Simulation summary

When the (010) marcasite-type RuSb₂ surface (10.0 Å thick) is calculated with LAK (remark: doubtful: it includes the strain energy of another functional's geometry), the surface energy is 0.91 J m-2.
When the (100) NiCoHfSi₂ surface (I4̄m2, tetragonal) (3.7 Å thick) is calculated with DFT (PBE) (remark: doubtful: it includes the strain energy of another functional's geometry), the surface energy is 2.11 J m-2.
When the (111) NiW₃ surface (Pm3̄m, cubic) (11.2 Å thick) is calculated with DFT (PBE) (remark: doubtful: it includes the strain energy of another functional's geometry), the surface energy is 2.75 J m-2.
When the (0001) rhombohedral Bi surface (7.8 Å thick) is calculated with DFT (PBE) (remark: doubtful: it includes the strain energy of another functional's geometry), the surface energy is 0.16 J m-2. Experimentally, Bi (phase not stated) has a mean surface energy of 0.55 J/m² (523 K).
When the (010) TaZr surface (Cmmm, orthorhombic) (9.5 Å thick) is calculated with EAM (force field), the surface energy is 1.59 J m-2.
When the (110) chalcopyrite GaAgSe₂ surface (8.4 Å thick) is calculated with vdW-DF-C09, the surface energy is 0.46 J m-2.
We ran DFT (PBEsol) on the (100) CoFeB₂ surface (Pmn2₁, orthorhombic) (6.0 Å thick) and found that its surface energy is 3.44 J m-2.
We ran PET-MAD-S 1.6 (machine-learned potential) on the (001) AlTi surface (C2/m, monoclinic) (8.6 Å thick) and found that its surface energy is 2.40 J m-2.
When the (100) Al₄Li₉ surface (P1̄, triclinic) (4.3 Å thick) is calculated with DFT (PBE), the surface energy is 0.76 J m-2.
We ran DFT-LDA on the (100) PtBaSi₃ surface (I4mm, tetragonal) (4.4 Å thick) (remark: doubtful: it includes the strain energy of another functional's geometry) and found that its surface energy is 1.17 J m-2.
We ran DFT (PBEsol) on the (101̄0) Al₅Mo surface (P6₃22, hexagonal) (4.3 Å thick) (remark: doubtful: it includes the strain energy of another functional's geometry) and found that its surface energy is 2.03 J m-2.
When the (001) Mo₂W surface (I4/mmm, tetragonal) (4.7 Å thick) is calculated with PET-OMAD-S (machine-learned potential), the surface energy is 3.62 J m-2.